RhPd6Cu in P4/mmm by hybrid DFT (HSE06) => calculated band gap 0.00 eV
CrNb2S6 in C2/m by hybrid DFT (HSE06) => calculated band gap 0.00 eV